* α-quartz SiO2(0001) surface with 9.7 geminal silanols/nm², band of the rock of CH3 bonded to Si (mixed with the antisymmetric Si-C stretch of CH3 bonded to Si; the 2nd highest in wavenumber of 3 such; 2 modes per cell) at the reacting site after the step O-H* + SiMe3(NMe2) → O-SiMe3* + HNMe2, cell area 1.4 nm²: r2SCAN+rVV10 (remark: such values missed their lab check in r2SCAN+rVV10; the product may have lower forms) ω_harm (lowest mode of the band) 760 cm-1, harmonic frequency ω of the band's highest-frequency mode 767 cm-1
* 4H-SiC (P63mc), O on C's site next to S on C's site, in its lowest form at each charge: r2SCAN (remark: not checked against measurements) relaxation volume in charge state +1 with the Fermi level at the valence band maximum 11.8 Å³, Ω_rel for q = +1 with EF at the conduction-band minimum 12.2 Å³, change in formation energy per unit tensile biaxial strain in the (001) plane for charge state +1 with the Fermi level at the valence band maximum -354 meV/%, strain sensitivity of the defect formation energy under [100] uniaxial tensile stress, signed minimum over orientations (q = +1, Fermi level at VBM) -255 meV/%, max. dE_f/dε over orientations (uniaxial stress ∥ [100], tensile ε > 0, q = +1, EF = E_VBM) -62 meV/%
* OH-terminated bixbyite In2O3(111) with a bridging OH density of 3.4 nm⁻², O atom (in C2H6InO3; bonded to C and O) of the adsorbed product of the step O-InMe2* + O3 → O-InMe(CH2-OOOH)* (earlier: InMe3 binds at O-H and loses Me as CH4), adsorbed at a surface density of 0.56 × 10¹⁴ per cm²: HSE06 ΔSCF on r2SCAN+rVV10 geometries (remark: its lab check passed, but had no case like this; the product may have lower forms; less sure, as electrons probably drifted into a level that the hole pulls down) O 1s binding energy (referenced to the vacuum level of the adsorbate-free surface, calibrated to one measured line) 538.11 eV, O 1s BE shift from the substrate signal 4.29 eV
* the aqueous cleavage of the Si-H bond of Si-H on the dimer of a nine-atom cage cut from Si(100) and capped with H (a cluster model of silicon) by acid hydrolysis with H3O⁺, 3 further explicit waters, etchant at 1 mol/L, direct path with no adduct: ωB97M-V/C-PCM//B3LYP-D4 (remark: this method missed its lab check; the change with temperature is unreliable; probably too high, as the hydronium must stay beside the bond) decadic logarithm of the Eyring–Polanyi rate per bond in s⁻¹ at 80 °C with etchant at 1 mol dm⁻³ -16.1, decadic logarithm of the Eyring–Polanyi rate per bond in s⁻¹ at 160 °C with etchant at 1 mol dm⁻³ -12.5
* gaseous OsOCl, name: chlorooxoosmium: G0W0@ωB97X-D3(BJ)//ωB97X-D3(BJ) (remark: not checked against measurements) EB of occupied level 1 (numbered from the HOMO, degenerate levels grouped) 9.0 eV, EB of occupied level 2 (numbered from the HOMO, degenerate levels grouped) 9.2 eV, EB of occupied level 3 (numbered from the HOMO, degenerate levels grouped) 9.3 eV, EB of occupied level 4 (numbered from the HOMO, degenerate levels grouped) 9.7 eV, EB of occupied level 5 (numbered from the HOMO, degenerate levels grouped) 10.1 eV, EB of occupied level 6 (numbered from the HOMO, degenerate levels grouped) 12.8 eV
* an extra F atom in amorphous Ta50Si20N30, in one cell, at the highest saddle of the easiest endless path, with nearby atoms Ta 2.02, Ta 2.27, N 2.36 Å away, without zero-point energy: RPBE on rescaled r2SCAN geometries (remark: not checked against measurements; for H in metallic glasses such barriers are mostly above the measured ones; a learned potential made the glass) Ea,perm (per atom, vs. F2 gas) -0.19 eV
* wurtzite Al0.67Sc0.33N with Hf on 2.08% of the cation sites and C on 2.08% of the anion sites, stress-free, one quasi-random Al31Sc16HfCN47 cell, uniform polarization reversal through the layered hexagonal structure: r2SCAN+rVV10 cell volume per cation at the saddle point 22.19 Å³, saddle-point c/a ratio 1.281, calculated VBM–CBM gap (at the transition state) 1.6 eV
* alpha-Al₂O₃, substitutional Bi on the Al site, defects of charge +2 at 1 × 10²⁰ cm⁻³, no scattering by free electrons or holes: PBEsol (partly with r2SCAN force constants) + T-matrix and Boltzmann transport (remark: the same calculation in r2SCAN missed its lab check on dopants that give free carriers; the defect's scattering is probably a little low; may not be converged in the phonon mesh) in-plane (⊥ c) lattice thermal conductivity at 300 K 23.1 W m⁻¹ K⁻¹, lattice contribution to the thermal conductivity in the c direction at 300 K 23.5 W m⁻¹ K⁻¹
* bare (110) surface of NiAl, ordered monolayer of the phosphonic acid C6H7O3P (R-PO(OH)2 → RPO3* + H2, R = phenyl), areal density 4.33 nm⁻², 2-molecule supercell: optB88-vdW on rev-vdW-DF2 geometries (remark: not checked against measurements; noisy by about 0.05 eV) φ (uncoated substrate) 4.88 eV
* non-crystalline In–Ga–Zn oxide with [In]:[Ga]:[Zn] = 3:2:1, Ga atom (bonded to 4 O at 1.85 to 1.90 Å), quenched, defect-free, sample ID 3: r2SCAN with semicore states (remark: such values missed their lab check; a learned potential made the glass) ⁷¹Ga quadrupole coupling constant (C_Q) 11.1 MHz
* protonolysis reaction MoH3Cl2(g) + H2(g) → MoH4Cl(g) + HCl(g): collision-limit rate theory on CCSD(T)//ωB97X-D3(BJ) (remark: the same calculation in ωB97M-V missed its lab check on rates; no saddle was found, and the real rate may be far lower) log10 of an upper bound on the high-pressure-limit rate coefficient in cm³ molecule⁻¹ s⁻¹ at 100 °C -28.5, log10 of an upper bound on the high-pressure-limit rate coefficient in cm³ molecule⁻¹ s⁻¹ at 200 °C -24.1, log10 of an upper bound on the high-pressure-limit rate coefficient in cm³ molecule⁻¹ s⁻¹ at 300 °C -21.3, log10 of an upper bound on the high-pressure-limit rate coefficient in cm³ molecule⁻¹ s⁻¹ at 400 °C -19.3
* clean (110) surface of GaAs, N atom (in C6H14N; bonded to 2 C, and to Ga of the surface) of the adsorbed product of the step SiH3(NiPr2) → SiH3* + NiPr2*, adsorbed at a surface density of 0.74 × 10¹⁴ per cm²: r2SCAN+rVV10 (remark: the product may have lower forms) minimum N–C bond length 1.46 angstrom, maximum bond distance r_max(N–C) 1.47 angstrom, N–Ga(surf) bond length 1.86 angstrom, Δz above the uppermost heavy atom of the adsorbate-free surface 1.7 angstrom